rev-vdW-DF2//r2SCAN+rVV10 run on amorphous Ta2O5 with 4.7 OH per 100 Å² of surface, reaction O-H* + Ru(tmm)(CO)3 → O-Ru(CO)3(tmm·H)* (Ru(tmm)(CO)3 = tricarbonyl(trimethylenemethane)ruthenium) at a full inhibitor layer of bis(dimethylamino)dimethylsilane (bound by SiMe2(NMe2)2 + H* → SiC4H12N* + C2H7N; 3.1 per nm²), less one molecule per cell,, supercell area of 1.27 nm² (remark: not checked against measurements; from a constrained structure, not a true saddle; one patch of a glass that a learned potential made; the slab has a lower form) finished: transition-state energy referenced to the reactants at infinite separation = 0.71 eV, activation energy Ea referenced to the adsorbed state = 1.12 eV, shift of the transition-state energy by the inhibitor, inhibited less uninhibited surface, each at its best site = 0.38 eV
optB88-vdW//r2SCAN+rVV10 run on amorphous SiO2 with 4.1 OH per nm², reaction O-H* + MoO2Cl2 → O-MoO2Cl* + HCl at a full inhibitor layer of dichlorodimethylsilane (bound by SiMe2Cl2 + H* → SiC2H6Cl* + HCl; 2.8 per nm²), less one molecule per cell,, 1.45 nm² cell (remark: not checked against measurements; one patch of a glass that a learned potential made; the slab has a lower form) finished: transition-state energy referenced to the reactants at infinite separation = 0.14 eV, activation energy Ea referenced to the adsorbed state = 0.90 eV, energy of the adsorbed products relative to the separated reactants = -0.34 eV, reaction energy from the separated reactants to the separated products = -0.10 eV